* bare Mo(110) slab, reaction [C2H3O]* + Hf(NMe2)4 → NMe2* + [C2H3O]Hf(NMe2)3* (Hf(NMe2)4 = tetrakis(dimethylamido)hafnium) at a full inhibitor layer of acetic acid (bound by AcOH → C2H3O* + O* + ½ H2; 3.9 per nm²), 1.54 nm² cell, gas at 10 Pa: transition-state theory on optB88-vdW//r2SCAN+rVV10 (remark: not checked against measurements; the product can fall back, so it assumes a further step that takes 1 s; with estimated vibrations) log10 of the net rate per site in s⁻¹ at 150 °C, ignoring competing reactions -9.8, log10 of the net rate per site in s⁻¹ at 250 °C, ignoring competing reactions -11.6, log10 of the net rate per site in s⁻¹ at 350 °C, ignoring competing reactions -12.8
* model SiOCH: methylated a-SiO$_2$, 2.8 Si-CH$_3$ nm⁻², 1.4 OH nm⁻², reaction O-[C3H9Si]* + TiBr4 → O-TiBr3* + [C3H9Si]Br at a full inhibitor layer of (dimethylamino)trimethylsilane (bound by SiMe3(NMe2) + H* → SiC3H9* + C2H7N; 0.7 per nm²), 1.45 nm² cell, gas at 10 Pa: transition-state theory on optB88-vdW//r2SCAN+rVV10 (remark: not checked against measurements; one patch of a glass that a learned potential made; the slab may have a lower form; with estimated vibrations) log10 of the net rate per site in s⁻¹ at 250 °C, ignoring competing reactions -12.0, log10 of the net rate per site in s⁻¹ at 400 °C, ignoring competing reactions -9.4, log10 of the net rate per site in s⁻¹ at 550 °C, ignoring competing reactions -7.6
* clean TiN(100) surface, reaction InCp → C5H4In* + H* (by C-H scission, on the surface's metal atoms; InCp = (cyclopentadienyl)indium), 1.16 nm² cell, gas at 10 Pa: transition-state theory on r2SCAN+rVV10 (remark: this method missed its lab check on sticking probabilities; assumes that the H is carried off; its electronic state is in doubt; with estimated vibrations) log10 of the net rate per site in s⁻¹ at 150 °C, ignoring competing reactions -8.4, log10 of the net rate per site in s⁻¹ at 250 °C, ignoring competing reactions -6.8, log10 of the net rate per site in s⁻¹ at 350 °C, ignoring competing reactions -5.6, log10 of the net rate per site in s⁻¹ at 450 °C, ignoring competing reactions -4.7
* bare Ru(0001) slab, reaction C5H7O2* + H2 → Hacac + H* at a full inhibitor layer of acetylacetone (enol) (bound by Hacac → C5H7O2* + ½ H2; 2.5 per nm²), 1.57 nm² cell, gas at 10 Pa: transition-state theory on optB88-vdW//r2SCAN+rVV10 (remark: r2SCAN+rVV10 missed its lab check on layers' densities and losses; the adsorbed molecule has a nearly broken bond; the loss may only thin the layer; with estimated vibrations) log10 of the net rate per site in s⁻¹ at 150 °C, ignoring competing reactions -7.5, log10 of the net rate per site in s⁻¹ at 250 °C, ignoring competing reactions -4.1, log10 of the net rate per site in s⁻¹ at 350 °C, ignoring competing reactions -1.9, log10 of the net rate per site in s⁻¹ at 450 °C, ignoring competing reactions -0.2
* bare Cu(111) slab, reaction Ru(tmm)(CO)3 → Ru(tmm)(CO)2* + CO* (Ru(tmm)(CO)3 = tricarbonyl(trimethylenemethane)ruthenium) at a full inhibitor layer of methanesulfonic acid (bound by MeSO3H → CH3SO3* + ½ H2; 5.4 per nm²), less one molecule per cell,, 1.48 nm² cell, gas at 10 Pa: transition-state theory on r2SCAN+rVV10 (remark: not checked against measurements; from a constrained structure, not a true saddle; the inhibitors move aside, over an unknown barrier; the product can fall back, so it assumes a further step that takes 1 s; the reference layer relaxed to a lower form; with estimated vibrations) log10 of the net rate per site in s⁻¹ at 150 °C, ignoring competing reactions -16.6, log10 of the net rate per site in s⁻¹ at 250 °C, ignoring competing reactions -15.8, log10 of the net rate per site in s⁻¹ at 350 °C, ignoring competing reactions -15.3
* amorphous HfO2 with 6.7 OH per nm², reaction [C2H5O]* + Ru(EtCp)2 → EtCp* + [C2H5O]Ru(EtCp) (Ru(EtCp)2 = bis(ethylcyclopentadienyl)ruthenium) at a full inhibitor layer of ethanol (bound by EtOH + OH* → C2H5O* + H2O; 5.9 per nm²), less one molecule per cell,, 1.19 nm² cell, gas at 10 Pa: transition-state theory on ωB97M-V//r2SCAN+rVV10 (remark: not checked against measurements; from a constrained structure, not a true saddle; one patch of a glass that a learned potential made; the final products' energy is unknown; with estimated vibrations) log10 of the net rate per site in s⁻¹ at 150 °C, ignoring competing reactions -59.5, log10 of the net rate per site in s⁻¹ at 250 °C, ignoring competing reactions -48.5, log10 of the net rate per site in s⁻¹ at 350 °C, ignoring competing reactions -41.0
* bare W(110), reaction [C4H10O3P]H* + Hf(NMe2)4 → [C4H10O3P]Hf(NMe2)3* + HNMe2 (Hf(NMe2)4 = tetrakis(dimethylamido)hafnium) at a full inhibitor layer of butylphosphonic acid (bound by BuPO3H2 → PC4H10O3* + ½ H2; 5.4 per nm²), 1.48 nm² cell, gas at 10 Pa: transition-state theory on r2SCAN+rVV10 (remark: not checked against measurements; from a constrained structure, not a true saddle; the final products' energy is unknown; with estimated vibrations) log10 of the net rate per site in s⁻¹ at 150 °C, ignoring competing reactions -56.3, log10 of the net rate per site in s⁻¹ at 250 °C, ignoring competing reactions -46.9, log10 of the net rate per site in s⁻¹ at 350 °C, ignoring competing reactions -40.4
* a-Si$_3$N$_4$ surface bearing 4.3 NH$_2$ groups and 4.3 NH groups per nm², reaction [CH3O3S]* + MoCl5 → Cl* + [CH3O3S]MoCl4 at a full inhibitor layer of methanesulfonic acid (bound by MeSO3H + NH2* → CH3SO3* + NH3; 3.4 per nm²), less one molecule per cell,, 1.16 nm² cell, gas at 10 Pa: transition-state theory on rev-vdW-DF2//r2SCAN+rVV10 (remark: not checked against measurements; from a constrained structure, not a true saddle; its edge-sharing tetrahedra may be unusually reactive; one patch of a glass that a learned potential made; the slab has a lower form; with estimated vibrations) log10 of the net rate per site in s⁻¹ at 250 °C, ignoring competing reactions -21.0, log10 of the net rate per site in s⁻¹ at 400 °C, ignoring competing reactions -16.8, log10 of the net rate per site in s⁻¹ at 550 °C, ignoring competing reactions -14.1
* amorphous Al2O3 with 7.2 OH per nm², reaction O-[C10H23Si]* + MoCl5 → O-MoCl4* + [C10H23Si]Cl at a full inhibitor layer of (dimethylamino)dimethyl(octyl)silane (bound by SiMe2(nOct)(NMe2) + H* → SiC10H23* + C2H7N; 2.7 per nm²), less one molecule per cell,, 1.11 nm² cell, gas at 10 Pa: transition-state theory on r2SCAN+rVV10 (remark: not checked against measurements; an unconfirmed saddle; energies may be too low, as the slab itself rearranged; one patch of a glass that a learned potential made; the separated products may be too high; the slab has a lower form; with estimated vibrations) log10 of the net rate per site in s⁻¹ at 250 °C, ignoring competing reactions -3.9, log10 of the net rate per site in s⁻¹ at 400 °C, ignoring competing reactions -3.3, log10 of the net rate per site in s⁻¹ at 550 °C, ignoring competing reactions -3.0
* OH-covered Cu$_2$O(100) (5.6 bridging OH per nm²), a model for native Cu oxide, reaction O-H* + HfCl4 → O-HfCl3* + HCl at a full inhibitor layer of (dimethylamino)trimethylsilane (bound by SiMe3(NMe2) + H* → SiC3H9* + C2H7N; 2.8 per nm²), less one molecule per cell,, 1.43 nm² cell, gas at 10 Pa: transition-state theory on r2SCAN+rVV10 (remark: not checked against measurements; with estimated vibrations) log10 of the net rate per site in s⁻¹ at 150 °C, ignoring competing reactions 2.0, log10 of the net rate per site in s⁻¹ at 250 °C, ignoring competing reactions 3.8, log10 of the net rate per site in s⁻¹ at 350 °C, ignoring competing reactions 4.0
* amorphous MoO3 with 4.1 OH per nm² (a model of molybdenum's native oxide), reaction Ru(dmpd)2 → C14H21Ru* + H* (by C-H scission; Ru(dmpd)2 = bis(2,4-dimethylpentadienyl)ruthenium), 1.46 nm² cell, gas at 10 Pa: transition-state theory on rev-vdW-DF2//r2SCAN+rVV10 (remark: this method missed its lab check on sticking probabilities; a by-product's leaving isn't counted; a structure isn't fully relaxed; from a constrained structure, not a true saddle; includes a surface proton's move; its electronic state is in doubt; one patch of a glass that a learned potential made; the product can fall back, so it assumes a further step that takes 1 s; with estimated vibrations) log10 of the net rate per site in s⁻¹ at 150 °C, ignoring competing reactions -20.0, log10 of the net rate per site in s⁻¹ at 250 °C, ignoring competing reactions -19.7, log10 of the net rate per site in s⁻¹ at 350 °C, ignoring competing reactions -19.5, log10 of the net rate per site in s⁻¹ at 450 °C, ignoring competing reactions -19.3
* OH-terminated wurtzite ZnO(0001) with a bridging hydroxyl density of 5.6 nm⁻², reaction OH* + BuSH → SBu* + H2O (BuSH = butanethiol), 1.08 nm² cell, gas at 10 Pa: transition-state theory on HSE06-D3(BJ)//r2SCAN+rVV10 (remark: r2SCAN+rVV10 missed its lab check on sticking probabilities; an upper limit; includes a rearrangement of the surface; no saddle was found; the polar slab has an unscreened field; with estimated vibrations) log10 of the net rate per site in s⁻¹ at 150 °C, ignoring competing reactions 4.4, log10 of the net rate per site in s⁻¹ at 250 °C, ignoring competing reactions 4.4, log10 of the net rate per site in s⁻¹ at 350 °C, ignoring competing reactions 4.3, log10 of the net rate per site in s⁻¹ at 450 °C, ignoring competing reactions 4.3
* bare Co(0001), reaction Ru(tmm)(CO)3 → C7H5O3Ru* + H* (by C-H scission; Ru(tmm)(CO)3 = tricarbonyl(trimethylenemethane)ruthenium) at a full inhibitor layer of 3-hexyne (bound by hexyne → C6H9* + ½ H2; 3.4 per nm²), less one molecule per cell,, 1.47 nm² cell, gas at 10 Pa: transition-state theory on r2SCAN+rVV10 (remark: not checked against measurements; an unconfirmed saddle; assumes that the H is carried off; the reference layer relaxed to a lower form; with estimated vibrations) log10 of the net rate per site in s⁻¹ at 150 °C, ignoring competing reactions -1.9, log10 of the net rate per site in s⁻¹ at 250 °C, ignoring competing reactions -1.8, log10 of the net rate per site in s⁻¹ at 350 °C, ignoring competing reactions -1.7
* silicon (100) surface, 2×1 dimer reconstruction, with one hydrogen atom on each dimer atom, reaction PH2(tBu) → PH(tBu)* + H* (opening one of the surface's Si-Si bonds; PH2(tBu) = (tert-butyl)phosphine), 1.18 nm² cell, gas at 10 Pa: transition-state theory on ωB97M-V//r2SCAN+rVV10 (remark: r2SCAN+rVV10 missed its lab check on sticking probabilities; the product can fall back, so it assumes a further step that takes 1 s) log10 of the net rate per site in s⁻¹ at 150 °C, ignoring competing reactions -12.4, log10 of the net rate per site in s⁻¹ at 250 °C, ignoring competing reactions -10.1, log10 of the net rate per site in s⁻¹ at 350 °C, ignoring competing reactions -8.8, log10 of the net rate per site in s⁻¹ at 450 °C, ignoring competing reactions -9.1